compound  case  theory  result
first intermediate in the aqueous oxidation of the Si-C bond of SiF3-CH2SiH3 (a cluster model of SiC or SiCO) by H2O2 with F⁻  3 further explicit waters, etchant at 1 mol/L, its parts already together, multistep oxidation; at this point: adduct  ωB97M-V/SMD//B3LYP-D4  Wiberg bond order between the central Si and the leaving C 0.76; partial charge on the central Si from IAO population analysis 1.95 e; IAO charge q(C) of the leaving atom -1.13 e
first transition state in the aqueous cleavage of the Si-C bond of Si(OSiH3)(OH)2-CH3 (a cluster model of a low-k organosilicate) by water (helped by NH3)  3 further explicit waters, etchant at 1 mol/L, associative path; at this point: Si-O forms and H transfer  ωB97M-V/SMD//B3LYP-D4  Wiberg bond order between the central Si and the leaving C 0.77; partial charge on the central Si from IAO population analysis 1.77 e; IAO charge q(C) of the leaving atom -0.92 e; WBI(Si–O, forming) 0.38
the intermediate in the aqueous cleavage of the Si-C bond of SiF3-C6H5 (a cluster model of a low-k film, as made or after a plasma) by water  3 further explicit waters, in pure water, associative path; at this point: adduct  ωB97M-V/SMD//B3LYP-D4  Wiberg bond order between the central Si and the leaving C 0.73; partial charge on the central Si from IAO population analysis 1.95 e; IAO charge q(C) of the leaving atom -0.45 e; Si-O WBO (newly formed bond) 0.39
first transition state in the aqueous cleavage of the Si-C bond of Si(OH)2F-CH2SiH3 (a cluster model of SiC or SiCO) by HF with H3O⁺  3 further explicit waters, etchant at 1 mol/L, its parts already together, associative path; at this point: Si-F forms and H transfer  ωB97M-V/SMD//B3LYP-D4  Wiberg bond order between the central Si and the leaving C 0.80; partial charge on the central Si from IAO population analysis 1.87 e; IAO charge q(C) of the leaving atom -1.13 e; WBI(Si–F, forming) 0.19
first transition state in the aqueous cleavage of the Si-C bond of Si(OH)2F-CH2SiH3 (a cluster model of SiC or SiCO) by H3PO4  3 further explicit waters, etchant at 1 mol/L, associative path; at this point: Si-O forms  ωB97M-V/SMD//B3LYP-D4  Wiberg bond order between the central Si and the leaving C 0.77; partial charge on the central Si from IAO population analysis 1.85 e; IAO charge q(C) of the leaving atom -1.13 e; WBI(Si–O, forming) 0.24